Task: estimate the evGW0@r²SCAN result for Bi3GaS3Te3 (space group Pm) (-1.2% biaxial strain in the (001) plane).
Answer: theoretical band gap 1.17 eV

Q: What does r²SCAN give for tetragonal Li2MnSiSe4 (space group I-42m, no. 121) (under biaxial strain of +1.5% in the (001) plane) (remark: doubtful)?
A: The hole mass (harmonic mean over directions) is 0.766 m_e.

Task: estimate the r²SCAN result for tetragonal Sc6In2ON (space group P4/mmm, no. 123).
Answer: energy of formation -1.47 eV per atom

Task: estimate the PBEsol result for orthorhombic BaCaLi2Bi4 intermetallic (space group Imma, no. 74).
Answer: energy of formation -0.57 eV per atom

Task: estimate the MACE-MPA-0 (machine-learned potential) result for tetragonal copper tin oxide Cu4SnO5 (space group I4/m, no. 87).
Answer: bulk modulus 108 GPa

Task: estimate the vdW-DF2 result for tetragonal Pd6NiAg intermetallic (space group P4/mmm, no. 123) (+1% strain along the [001] axis, no transverse cell relaxation).
Answer: density of states within about 0.2 eV of the Fermi level 1.464 states/eV per atom, spin polarisation near the Fermi level -38.71 % and largest spin moment on one atom 0.741 μB

Task: estimate the PBEsol result for Cu4CoSn2S7 (space group C2) (remark: not the ground state).
Answer: volume 19.0 Å³ per atom

Task: estimate the LDA result for orthorhombic GeSi7C2 (space group Imm2, no. 44) (external pressure of 3 GPa).
Answer: density of states within about 0.2 eV of the Fermi level 0.228 states/eV per atom